DFT results

[hybrid DFT (HSE06)] 4H-SiC, As-H pair (As_Si–H_i), quasi-cubic (k) Si site, total magnetic moment 0 μB for q = +2 and 1 μB for q = +1, metastable configuration for q = +2 (remark: one charge is never the lowest (negative U); the pair isn't bound at some charges): (+2/+1) CTL above the VBM = 1.71 eV, (+2/+1) CTL below the CBM = 1.43 eV
[r2SCAN+rVV10] perovskite BaTiO3 with 2 Gd substituting for Ba and 1 Ba vacancy per 8 formula units, most stable configuration found, cell and ions fully relaxed, P4mm symmetry (remark: not checked against measurements; functionals give different forms of the perovskite cell): average distance from Ba to its bonded neighbors = 2.801 angstrom, shortest nearest-neighbour bond length at Ba sites = 2.624 angstrom, effective co-ordination number of barium = 11.2, max. Ba displacement from ideal site = 0.17 angstrom, average distance from Gd to its bonded neighbors = 2.426 angstrom, shortest nearest-neighbour bond length at Gd sites = 2.355 angstrom
[r2SCAN on HSE06 geometries] α-Al2O3, Re incorporated on the Al sublattice, charge +1, spin 3/2, about C3 symmetry, nucleus: Al with 6 O at 1.84 to 1.99 Å, 3.56 Å from the atom with the most spin, mean of 3 alike (remark: the isotropic part lacks core polarization): isotropic hyperfine parameter a for ²⁷Al = 4.90 MHz, ²⁷Al anisotropic hyperfine constant b (A∥ = a + 2b) = 0.76 MHz
[harmonic transition-state theory on RPBE//rev-vdW-DF2] the reaction Si2Cl6* → 2 SiCl3* on Si-terminated PtSi(011) (axes b < a < c) precovered with 3.8 CH2CHCH2 per nm², 1.58 nm² cell (remark: the barrier may be too low, as DFT didn't follow the whole path; DFT didn't follow the whole path; may be too fast, as any rise to the separated fragments isn't counted; the reactant is unbound in this method, so this means little): decadic logarithm of the forward rate coefficient in s⁻¹ at 200 °C = -5.1, decadic logarithm of the forward rate coefficient in s⁻¹ at 300 °C = -2.0, decadic logarithm of the forward rate coefficient in s⁻¹ at 400 °C = 0.2
[r2SCAN+rVV10] Si(100)-(2×1), with one H on each dimer atom, reaction Si-H* + CoCp2 → Si-C5H5* + CoH(C5H5) (ligand's swap with surface hydrogen), 1.18 nm² cell (remark: not checked against measurements): precursor-state adsorption energy before reaction (negative = bound) = -0.53 eV, overall reaction energy, from separated reactants to separated products = 1.87 eV, energy change from the separated reactants to the separated products, at the energetically preferred site found = 1.79 eV, reaction energy from separated reactants to adsorbed products, before desorption = 0.51 eV, E_des of the gaseous product = 1.36 eV
[LAK on r2SCAN geometries] a-In–Ga–Zn–O with cation ratio In:Ga:Zn = 4:1:1, In atom (neighbours O at 2.07, 2.09, 2.11, 2.14 and 2.15 Å; nearest metal In at 2.96 Å; 2.2 Å from the defect) at an O vacancy (charge +2; the missing O was bonded to 4 In; nearest metals In at 2.2 Å, In at 2.5 Å, In at 2.5 Å, In at 2.6 Å and In at 3.1 Å) (remark: such values missed their lab check, which had only other elements; a learned potential made the glass): ¹¹⁵In quadrupole coupling C_Q (eQV_zz/h) = 176 MHz, EFG tensor asymmetry = 0.76
[r2SCAN+rVV10] amorphous SiO2 slab bearing 4.1 OH per square nanometer of surface, band of the antisymmetric C-H stretch of CH3 bonded to Si (4 modes per cell) at the reacting site after the step O-H* + SiMe3(NEt2) → O-SiMe2(NEt2)* + CH4, 1.5 nm² supercell (remark: not checked against measurements; one small patch, and a learned potential made the glass; the product may have lower forms): surface-normal component of the infrared intensity per cell = 15 km/mol
[DFT (r2SCAN)] ZrO2 (P2_1/c), decohesion between adjacent (010) planes, monoclinic baddeleyite phase, a < b < c, β = 99°, cleaved between atomic layers 0.08 Å apart, both surfaces O-terminated: normal traction T_n at rigid opening δ = 0.15 Å = 22.6 GPa, normal traction T_n at rigid opening δ = 0.3 Å = 35.6 GPa, normal traction T_n at rigid opening δ = 0.45 Å = 41.4 GPa, normal traction T_n at rigid opening δ = 0.56 Å = 42.5 GPa, normal traction T_n at rigid opening δ = 0.6 Å = 42.3 GPa, normal traction T_n at rigid opening δ = 0.8 Å = 38.9 GPa
[PBEsol on HSE06 geometries] ferroelectric orthorhombic HfO2, C-Mg pair (C_O–Mg_Hf), charge +1, spin 1/2, on the O site with 3 Hf at a mean 2.10 Å, about C1 symmetry, nucleus: Mg with 6 O at 1.96 to 2.34 Å and 1 C at 2.22 Å, part of the defect, 2.22 Å from the atom with the most spin (remark: the electron may be partly the host's own): spin-up minus spin-down electron count in the atom's Voronoi cell = 0.022 electrons
[r2SCAN with semicore states] amorphous In-Zn-O with In:Zn = 1:2, O atom (bonded to 4 Zn at 1.94 to 1.99 Å), quenched, defect-free, sample ID 5 (remark: such values missed their lab check; a learned potential made the glass): electric quadrupole coupling constant C_Q of the O-17 nucleus = 1.67 MHz
[DFT (r2SCAN)] h-BN-like bulk Al0.67Sc0.33N (layers kept flat) with 2.08% cation-site Hf and 2.08% anion-site C substitution, zero external stress, random alloy modelled by one Al31Sc16HfCN47 SQS (remark: the same calculation in HSE06 missed its lab check): theoretical energy band gap (counting any defect levels) = 1.60 eV
[RPBE on rescaled PBEsol geometries] TiN(553) slab (Fm-3m), unreconstructed, vicinal to Ti-terminated (111), second-lowest-energy step-edge termination (PBEsol, midway chemical potentials), least-coordinated atom Ti with 2 neighbours, deficit of 0.33 N atoms per period relative to bulk and terraces (remark: not checked against measurements): WF = 3.96 eV [measured: TiN (Fm-3m): work function 3.74 eV (approximate value)]
[HSE06 on r2SCAN+rVV10 geometries] Br-doped 2H-MoSe2 (P63/mmc) with 2.08% of Se sites substituted (6.7×10²⁰ cm⁻³), neutral dopants periodically arranged in the layered bulk, cell fixed to the undoped r2SCAN+rVV10 one, spin-orbit interaction omitted (remark: not checked against measurements; its carriers are neither clearly free nor bound): E_c(0.25 of K→H) − E_CBM in the undoped host = 0.170 eV, change on doping in the energy of the conduction valley at 0.25 of the way from K to H relative to the band edge = 0.070 eV, depth of the K valence valley below the VBM, undoped host = 0.272 eV, doped-minus-undoped depth of the valence valley at K below the valence band edge = -0.013 eV
[DFT (r2SCAN)] CsCl-prototype RuAl as a perfect lattice, pure uniaxial strain normal to (111) at 0 K, in the smallest cell, which cannot slip (remark: a magnetic state lies lower at the highest stress): mean lateral stress at the peak normal stress (tension positive) = 22.9 GPa
[r2SCAN+rVV10//rev-vdW-DF2] H2 on the N(CH3)2-modified Al3Ti(110) slab (aluminum termination, initial N(CH3)2 surface density 3.6 per nm²), 1.4 nm² surface supercell (remark: the same calculation in rev-vdW-DF2 missed its lab check on clean surfaces): adsorption energy (negative values indicate binding) = -0.07 eV, E_ads − E_ads(clean surface), positive if weaker = -0.02 eV
[rev-vdW-DF2//r2SCAN+rVV10] (100)-oriented HfF4 surface, ligand transfer F* + Zn(C2H5)2 → C2H5* + ZnF(C2H5), which hands C2H5 to a top Hf atom (originally bonded to 6 F), surface unit cell of 1.52 nm² (remark: r2SCAN+rVV10 missed its lab check on barriers; a higher saddle may lie on the way; the barrier may be largely the molecule's release from another site): energy barrier from the adsorbed state = 0.32 eV, transition-state energy relative to the separated reactants = -0.26 eV, reverse barrier height referenced to the adsorbed products = 0.39 eV, highest overall barrier between any state and a later state, with the desorption step counted = 1.59 eV
[HISS] F occupying the oxygen site in a-InGaZnO4, O site with Zn–O = 1.96 Å and In–O = 2.03, 2.08 Å before defect formation (remark: a learned potential made the glass; not checked against measurements; one site in one model): Fermi level, counted upwards from the conduction band minimum, at which the ion takes two electrons and parts into a neutral O vacancy and a distant ion (charge +1) = -0.10 eV
[r2SCAN+rVV10] β-Si3N4(0001) (NH2: 6.0 nm⁻², NH: 6.0 nm⁻²), band of the antisymmetric Si-Cl stretch of Cl bonded to Si (mixed with the symmetric Si-N stretch of NH bonded to two Si; 2 modes per cell) at the reacting site after the step N-H* + SiCl4 → N-SiCl3* + HCl, 1.5 nm² supercell (remark: the product may have lower forms): mean length of the bonds involved in the stretch = 2.049 angstrom, Cartesian force constant of the bonded pair projected onto the bond axis = 13.8 eV/Å²
[r2SCAN on HSE06 geometries] hexagonal GaN, Mn-N pair (Mn_Ga–N_i), charge 0, spin 5/2, about C1 symmetry, nucleus: Mn with 5 N at 1.89 to 2.07 Å, part of the defect and with the most spin (remark: not checked against measurements; a state with opposed spins is lower; not HSE06's ground state; the sign means little, as η is near 1): e²Qq/h (⁵⁵Mn) = -27.3 MHz
[DFT (PBEsol)] diffusion of the interstitial H along the coincidence interface of C54 TiSi2(001) with N-terminated wurtzite AlN(000-1), matched at 4:9 surface cells, rotated by 0.1°, AlN strained by 2.5% and 1.9%, with a the shortest axis and c the longest (remark: the same calculation in r2SCAN missed its lab check; an idealized interface; some host atoms leave their sites in the lowest form): migration barrier along [110] = 1.00 eV, E_m in the plane, perpendicular to [110] = 1.05 eV, minimum migration barrier over directions, relative to the bulk value = 0.56 eV, migration barrier in the easiest direction minus the bulk's, plus the segregation energy = -0.21 eV
[RPBE//rev-vdW-DF2] HCOOH* → COOH* + H* on Ru(10-15) already carrying 5.9 × 10¹⁴ C2H5/cm², 1.35 nm² surface supercell (remark: the layer rearranges into a higher form than its reference, and a lower one may exist; the layer has a lower arrangement that the search missed; the search may have missed a lower arrangement of the layer; the reactant is unbound in this method, so this means little): energy barrier for the surface reaction from the adsorbed initial state = 0.96 eV
[RPBE//r2SCAN+rVV10] (110)-oriented MgF2 surface, ligand transfer F* + SiCl2(CH3)2 → Cl* + SiFCl(CH3)2, which hands Cl to a top Mg atom (originally bonded to 5 F), surface unit cell of 1.58 nm² (remark: not checked against measurements): energy of the deepest well located, relative to the separated reactants = -0.24 eV
[DFT (r2SCAN)] Co solute atom at the Σ3 (112) symmetric tilt grain boundary about [1-10] in fcc Rh, one solute per 0.71 nm² of boundary area (remark: this method missed its lab check): lowest segregation energy, referenced to a substitutional site in bulk Rh (negative values favour segregation) = -0.12 eV
[LAK on r2SCAN geometries] amorphous Ga-Zn-O with Ga:Zn = 2:1, O atom (bonded to 2 Ga and 1 Zn; to 2 Ga and 2 Zn without the defect; 3.65 Å from the defect) at interstitial H (charge +1; as a hydroxyl; nearest metals Ga at 2.3 Å, Zn at 2.6 Å, Zn at 2.6 Å, Ga at 3.1 Å and Zn at 3.1 Å) (remark: such values missed their lab check; a learned potential made the glass): electric quadrupole coupling constant C_Q of the O-17 nucleus = -4.41 MHz